Computed values

compound	space group	theory	result
CrHfO5	Pnma	r²SCAN+rVV10	density 4.20 g/cm³; energy above competing phases 42 meV/atom; cohesive energy 6.11 eV/atom
TiPt3Sb5	P63/mmc	r²SCAN+rVV10	density 10.46 g/cm³; energy above competing phases 370 meV/atom; cohesive energy 4.41 eV/atom; states at Fermi level 0.53 per eV per atom